crystal  symmetry  theory  remark  lowest zone-center optical phonon frequency (negative if imaginary) [1/cm]
Pt3Cu2In  Cmmm  PBEsol  -  77.38
Rh8Cu  I4/mmm, tetragonal  SevenNet-l3i5 (machine-learned potential)  -  110.5
LaAuO  P4/nmm, tetragonal  MACE-MPA-0+D3(BJ) (machine-learned potential)  -  61.32
BaIr8P4  I4/m, tetragonal  PBEsol  -  76.50
CoPt  P-3m1, trigonal  PBEsol  -  48.57
SrMg2P2O8  P-3  PBEsol  -  70.46
Fe4Co3Pd  I41/amd, tetragonal  EAM (force field)  -  80.73
HgZn2S3  P21, monoclinic  PET-OMat-S (machine-learned potential)  -  20.78
H3CdSI3  P1, triclinic  rVV10  -  25.66
Rh4CoNi5  C2/m, monoclinic  PBEsol  -  111.2
Cs2MoOF5  I4mm, tetragonal  PBEsol  -  40.32
Cu2Ru3O8  C2/m  PBEsol  doubtful  126.0
Y8RuCu2  C2/m  MACE-MPA-0 (machine-learned potential)  -  41.97
IrCo2AgAl4  R-3m, rhombohedral  PBEsol  -  84.67
BaCa2Au2  I4/mmm  PBEsol  -  43.28
Nb2Ni2GeSi  Pmc21, orthorhombic  PBEsol  -  91.87